Computed values

Compound  System  Method  Result
first intermediate in the aqueous cleavage of the Ge-Si bond of Ge(OSiH3)3-SiH3 (a cluster model of SiGe under its native oxide) by HF2⁻  3 further explicit waters, etchant at 1 mol/L, associative path; at this point: adduct  ωB97M-V/SMD//B3LYP-D4  Ge-Si Wiberg bond order (bond to the leaving group) 0.91; intrinsic atomic orbital charge on the central Ge 1.32 e; intrinsic atomic orbital charge on the leaving Si 0.43 e; Ge-F Wiberg bond order (new bond) 0.35
second intermediate in the aqueous oxidation of the Ge-Si bond of Ge(OSiH3)3-SiH3 (a cluster model of SiGe under its native oxide) by HO2⁻  3 further explicit waters, etchant at 1 mol/L, multistep oxidation; at this point: with the bond whole  ωB97M-V/SMD//B3LYP-D4  Ge-Si Wiberg bond order (bond to the leaving group) 0.76; intrinsic atomic orbital charge on the central Ge 1.18 e; intrinsic atomic orbital charge on the leaving Si 0.68 e
the second transition state in the aqueous oxidation of the Ge-Si bond of GeH2(SiH3)-SiH3 (a cluster model of SiGe) by HO2⁻  1 further explicit water, etchant at 1 mol/L, multistep oxidation; at this point: Ge-O forms, Ge-Si breaks and O-O breaks  ωB97M-V/SMD//B3LYP-D4  Ge-Si Wiberg bond order (bond to the leaving group) 0.56; intrinsic atomic orbital charge on the central Ge -0.08 e; intrinsic atomic orbital charge on the leaving Si 0.77 e; Ge-O Wiberg bond order (forming bond) 0.15
the second intermediate in the aqueous cleavage of the Ge-Si bond of Ge(OSiH3)3-SiH3 (a cluster model of SiGe under its native oxide) by HF2⁻  3 further explicit waters, etchant at 1 mol/L, associative path; at this point: adduct  ωB97M-V/SMD//B3LYP-D4  Ge-Si Wiberg bond order (bond to the leaving group) 0.87; intrinsic atomic orbital charge on the central Ge 1.37 e; intrinsic atomic orbital charge on the leaving Si 0.35 e